DFT results

| compound | space group | case | functional | remark | result |
|---|---|---|---|---|---|
| V_O with added N near the a-Al2O3/a-InGaZnO4 interface | - | at a depth of 2.5 Å in amorphous InGaZnO4 from interface 2 | TASK | one site in one model; includes a wider rearrangement of the stack; the same calculation in HSE06 missed its lab check | ε(+2/-1) − E_VBM, a-InGaZnO4 1.02 eV |
| amorphous In-Ga-Zn oxide (In:Ga:Zn = 1:1:2) | - | Zn atom (neighbours O at 1.87, 1.91 and 1.97 Å; nearest metal Ga at 3.05 Å; 2.57 Å from the defect) at an O vacancy (charge +1; the missing O was bonded to 2 Ga and 1 Zn; nearest metals Ga at 1.9 Å, Zn at 2.6 Å, Ga at 2.9 Å, Zn at 3.1 Å and Zn at 3.2 Å) | HSE06 on r²SCAN geometries | a learned potential made the glass; this form is never the stable one in HSE06 | spin-up minus spin-down s-electron count in the atomic PAW sphere 0.004 electrons; p component of the local spin magnetization in the PAW sphere 0.008 electrons; spin-up minus spin-down d occupation in the atom's PAW sphere 0.006 electrons |
| hexagonal Al4Zr5 | P63/mcm | relaxed using the r2SCAN functional | r²SCAN + Boltzmann transport with a constant mean free path | not checked against measurements | Δρ_⊥/ρ_0 (orbital, averaged over three axes, Bλ = 100 T·nm) 3.3 %; Δρ_⊥/ρ_0 (orbital, averaged over three axes, Bλ = 1000 T·nm) 51 %; orbital Δρ_∥/ρ_0 averaged over three axes at Bℓ = 100 T·nm 1.5 %; orbital Δρ_∥/ρ_0 averaged over three axes at Bℓ = 1000 T·nm 19 % |
| parallel bilayer of MgCl2 on H-MoTe2 in AbA AbC stacking | - | atomic planes listed from the bottom, A/B/C for anions, layers strained to share one in-plane unit cell | r²SCAN+rVV10 | not checked against measurements | energy measured from the AbA BcA registry 51.20 meV per unit cell; van der Waals gap (distance between facing atomic planes) 3.994 Å; Δφ (electrostatic potential in vacuum, above minus below) 82.5 mV |
| amorphous InGaZnO4 of low density (5.24 g/cm³) | - | Zn atom (neighbours O at 1.93, 1.98 and 2.08 Å; H at 1.60 Å; nearest metal Ga at 2.94 Å; 1.6 Å from the defect) at interstitial H (charge -1; as H on metal; nearest metals Zn at 1.6 Å, Zn at 1.7 Å, Ga at 2.7 Å, Zn at 3.1 Å and In at 3.1 Å) | r²SCAN ΔSCF | not checked against measurements; a learned potential made the glass; usually not the lowest form at this charge; without the cell's charged background, about 0.2 eV higher per unit of positive charge | core-electron binding energy shift ΔCEBE of Zn 2p from the Zn mean in the defect-free film -0.39 eV |
| gas-phase negative ion formation via e⁻ + SnF3I → SnF2I + F⁻ | - | - | B2GP-PLYP-D3(BJ)//ωB97X-D3(BJ) | not checked against measurements | thermodynamic threshold (T = 0 K) 1.12 eV |
| bare monoclinic WO3(001) | - | ordered monolayer of the thiol C11H24OS (R-SH → RS* + H*, R = 11-hydroxyundecyl, H* on a surface anion), 1.84 molecules per nm², 1 per cell | BEEF-vdW on rev-vdW-DF2 geometries | this kind of calculation missed its lab check; such changes were mostly too negative; protons moved, so the layer isn't quite the equation's product | coating-induced work function change Δφ from the vacuum level shift under flat-band conditions -1.57 eV |
| process S(O)2(OH)(OOH) + Si(OH)3(CH2SiH3) → H2SO4 + Si(OH)3(OCH2SiH3) in the aqueous phase | - | non-ionized species at 1 mol·L⁻¹ in pure water, solvent not modeled explicitly | LC-ωPBE-D3(BJ)/SMD//B3LYP-D4 | checked against only a few measurements | change in Gibbs energy on reaction at 25 °C -329.5 kJ/mol |
| the gas-phase reaction Ir(C5Me5)(chd) + H2 → IrH(chd) + C5Me5H | - | chd: 1,3-cyclohexadiene | transition-state theory on ωB97M(2)//PBE0-D3(BJ) | not checked against measurements; the saddle lies below the separated products; oxidative addition wasn't searched | log10 of the rate per molecule in s⁻¹ at a co-reactant partial pressure of 100 Pa and 200 °C -21.0; log10 of the rate per molecule in s⁻¹ at a co-reactant partial pressure of 100 Pa and 300 °C -15.4; log10 of the rate per molecule in s⁻¹ at a co-reactant partial pressure of 100 Pa and 400 °C -11.5 |
| cyclo[C(CH3)CH2CH2CH2CH2]* on Al/Sc-terminated Al3Sc(111) | - | - | rev-vdW-DF2 | - | Bader charge on the adsorbate (net) -0.74 e; work-function difference between the surface with and without the adsorbate, one adsorbate per 1.16 nm² -0.47 eV; highest harmonic vibrational frequency of the adsorbate 2992 cm^-1 |
| H2O adsorbed on Si/Ti-terminated C54-TiSi2(131) (axes a < b < c) | - | - | RPBE//rev-vdW-DF2 | the same calculation in rev-vdW-DF2 missed its lab check | adsorption energy E_ads (negative = bound) -0.74 eV |
| INT2 for Ge–Si bond cleavage in GeH(OH)2-SiH3 (SiGe cluster model) by aqueous OH⁻ | - | 3 further explicit waters, etchant at 1 mol/L, associative path; at this point: with the bond broken and a new group on the center | B3LYP-D4/C-PCM | - | length of the Ge–Si bond to the leaving group 4.223 Å |
| SiBr2(CH3)2 adsorbate on W(110) | - | - | rev-vdW-DF2 | - | change in zero-point vibrational energy (ZPVE) upon adsorption 0 eV; Bader charge on the adsorbate (net) -0.03 e; work-function difference between the surface with and without the adsorbate, one adsorbate per 1.14 nm² -1.46 eV; highest harmonic vibrational frequency of the adsorbate 3041 cm^-1 |
| HfCp(NMe2)3 adsorbed on Si(100)-(2×1), with one H on each dimer atom | - | molecularly adsorbed at 0.85 per nm² | HSE06-D3//r²SCAN+rVV10 | not checked against measurements | adsorption energy (negative if bound) -0.79 eV |
| fluorinated bixbyite Y2O3(111) at a coverage of 9.3 F atoms nm⁻² | - | surface F atom (bonded to 4 Y; 1.6 Å below the surface's top heavy atom) | r²SCAN on r²SCAN+rVV10 geometries | one of several forms of this termination | F Bader charge (ground state) -0.83 e; net Bader charge of the core-ionized fluorine atom, core-hole charge included -0.06 e |
| Ru_i in amorphous Al3O3N | - | charge q = +1, average of all cells | r2SCAN | a learned potential made the glass; an electronic state is unsure | Bader charge on the ruthenium (Ru) atom at the migration transition state 0.21 e; total spin magnetic moment at the top of the migration barrier 2 Bohr magnetons; nearest-neighbor distance of Ru at the transition state of migration 1.98 Å; elastic strain energy of the glass network at the migration transition state 3.05 eV |
| unimolecular decomposition of Si(SiH3)F2(g) to Si(SiH3)F(g) and F(g) | - | - | B2GP-PLYP-D3(BJ)//ωB97X-D3(BJ) | not checked against measurements | BDE at 0 K 5.44 eV |
| one Mg atom on a free-standing trigonal-prismatic (1H) WSe2 monolayer missing one Se atom from its upper face | - | relaxed adsorption geometry, approach from above | r²SCAN+rVV10 | - | q_Bader(Mg) 1.51 e; site-projected moment of Mg (Hirshfeld scheme) 0.12 Bohr magnetons; total magnetic moment 2 Bohr magnetons; shortest magnesium–tungsten distance 2.79 Å |
| gaseous B(CF3)Cl2 | - | name: dichloro(trifluoromethyl)borane | ωB97X-D3(BJ) | - | B partial atomic charge (Hirshfeld) 0.15 e; Hirshfeld charge on the CF₃ group -0.12 e; Hirshfeld atomic charge of each Cl -0.02 e |
| gas-phase ion-pair formation e⁻ + IrCp(CO)(N2) → IrCp(CO)⁻ + N2⁺ + e⁻ | - | - | ωB97M-V//ωB97X-D3(BJ) | not checked against measurements | thermodynamic threshold (T = 0 K) 15.70 eV |
| reaction Ti(CH3CH(CH3)O)(NH2)* → Ti(CH3CH(CH3)O)(NH)* + H* on N/Ti-terminated TiN(100) | - | - | rev-vdW-DF2 | this method puts whole depositions too far uphill | reaction energy with each species adsorbed separately 0.74 eV |
| isolated neutral Mg–Ga diatomic system | - | energies in the center-of-mass system, collision at zero impact parameter, lowest state found | scalar-relativistic ωB97M-V | not checked against measurements | distance of closest approach at 1 eV 2.146 Å; distance of closest approach at 3 eV 1.889 Å; distance of closest approach at 10 eV 1.512 Å; distance of closest approach at 30 eV 1.179 Å; distance of closest approach at 100 eV 0.892 Å; distance of closest approach at 300 eV 0.675 Å |
| P2O5-SiO2 glass with an atomic ratio Si:P of 8:1 (model composition Si32P4O74) | - | one H2 molecule, transition state, bottleneck of one cell, ring atoms: 9 Si, 1 P and 10 O, center to nearest atom of unperturbed glass: 2.29 Å, shortest contact: 2.24 Å for H–O | r²SCAN+rVV10 | the glass is a bond-switching model | highest harmonic vibrational wavenumber of the guest in the rigid glass 4420 cm^-1; ω_harm of the guest (2nd highest mode, fixed host) 680 cm^-1; 3rd largest harmonic wavenumber of the guest species with the host immobilized 600 cm^-1; 4th largest harmonic wavenumber of the guest species with the host immobilized 450 cm^-1; 5th largest harmonic wavenumber of the guest species with the host immobilized 320 cm^-1 |
| loss of one O atom from adsorbed RuO3 to the Ru(0001) surface, leaving RuO2* and O*, at a nitrogen precoverage of 5.9 atoms per nm² | - | slab cell with a surface area of 1.02 nm² | r²SCAN+rVV10//rev-vdW-DF2 | the same calculation in rev-vdW-DF2 missed its lab check on clean surfaces' barriers; any barrier to entering the layer is left out | saddle-point energy with respect to the gaseous reactant -3.85 eV |
| isolated neutral Ar–Sc diatomic system | - | lowest electronic state found, relative to the separated-atom limit | scalar-relativistic PBE0 | not checked against measurements | energy relative to the separated atoms at R = 1.8 Å 4.967 eV; energy relative to the separated atoms at R = 2 Å 2.397 eV; energy relative to the separated atoms at R = 2.2 Å 1.213 eV; energy relative to the separated atoms at R = 2.4 Å 0.678 eV; energy relative to the separated atoms at R = 2.6 Å 0.424 eV; energy relative to the separated atoms at R = 2.8 Å 0.284 eV |
| NH2/NH-terminated a-Si3N4 (4.3 NH2 nm⁻², 4.3 NH nm⁻²) | - | surface N atom (bonded to 3 Si, and to C of the adsorbate; 1.4 Å below the adsorbate-free surface's top heavy atom) beside intact adsorbed MeCHO, surface coverage 0.86 nm⁻² | HSE06 ΔSCF on r²SCAN+rVV10 geometries | its lab check passed, but had no case like this; one small patch, and a learned potential made the glass; the surface is metastable, as it has a lower form; at best metastable, as a reacted form is lower | nitrogen 1s ionisation energy referred to the adsorbate-free surface's vacuum level after calibration against a single measured line 402.73 eV; N 1s binding energy shift relative to the substrate peak 1.65 eV |
| 4H-silicon carbide | - | interstitial Zn | HSE06 | - | nearest-neighbor Zn-C distance (charge state +2) 1.94 Å; nearest-neighbor Zn-C distance (charge state 0) 1.86 Å |
| wurtzite GaN with Y on 33.3% of the cation sites | - | (0001) film at +1% biaxial strain, one quasi-random Ga32Y16N48 cell, uniform polarization reversal through the layered hexagonal structure | r²SCAN+rVV10 | this method missed its lab check; real films switch at far lower fields | forward intrinsic coercive field (maximum-slope estimate from the switching path) 26.0 MV/cm; intrinsic coercive field for backward switching, from the steepest slope of the energy path 26.2 MV/cm |
| a free-standing (001) film of 6 cation layers cut from brookite (Pbca) TiO2 | - | indexed on a 9.2 × 5.4 × 5.1 Å cell, with 2 × (O replaced by NH) on each face per 50 Å² cell | one-shot HSE06 on r²SCAN+rVV10 orbitals and geometries | not checked against measurements; sensitive to the arrangement of H; the k-mesh can miss a band edge | ionization energy averaged over both surfaces 7.44 eV |
| aqueous equilibrium [WO3(OH)]⁻ + C3H4O4 ⇌ [WO2(C3H2O4)(OH)(H2O)]⁻ | - | ligand, in any protonation state: malonate | LC-ωPBE-D3(BJ)/SMD//B3LYP-D4 with no outer waters | not checked against measurements, and ωB97M-V/SMD's mean absolute error on binding constants is 8.1 log units | base-10 logarithm of the equilibrium constant at 25 °C 4.8 |
| gaseous InMe2(NH3) | - | name: amminedimethylindium | ωB97M-V//ωB97X-D3(BJ) | - | In 5p contribution to the orbital from which the electron is removed in vertical ionisation 42 %; In 5s contribution to the orbital from which the electron is removed in vertical ionisation 26 %; C 2p contribution to the orbital from which the electron is removed in vertical ionisation 16 %; H 1s contribution to the orbital from which the electron is removed in vertical ionisation 5 %; fraction of the orbital vacated by vertical ionization not spanned by the occupied free-atom shells 8 %; root-mean-square (RMS) radius of the orbital from which the electron is removed in vertical ionization 2.0 Å |
| amorphous In-Ga-Zn oxide (In:Ga:Zn = 4:1:1) | - | O atom (bonded to 2 In and 2 Ga; 2.92 Å from the defect) at an O vacancy holding one H (charge -1; as H on metal; the missing O was bonded to 2 In and 2 Ga; nearest metals Ga at 1.8 Å, Ga at 2.2 Å, In at 2.3 Å, In at 2.3 Å and Ga at 3.4 Å) | r2SCAN | not checked against measurements; a learned potential made the glass; the structure isn't a minimum in HSE06; it may ionize in a larger cell; metals trap two of the electrons, and in HSE06 such forms are almost never as stable as charge +1; without the cell's charged background, about 0.2 eV higher per unit of positive charge; with the core hole its sign may differ | O 1s binding energy shift in the initial-state approximation, relative to the O mean in the pristine film 0.13 eV; O 1s binding energy shift in the initial-state approximation, relative to the same atom without the defect 0.07 eV |